Computed values

Q: What does DFT-HSE06 give for the (11-20) surface of ZrAuGa (space group P-6m2) (8.7 Å film)?
A: The theoretical band gap Eg is 0.0 eV.

Task: estimate the MACE-MPA-0 (machine-learned potential) result for Sc3Pd2Cu (space group P-3m1).
Answer: formation enthalpy -0.7 eV atom⁻¹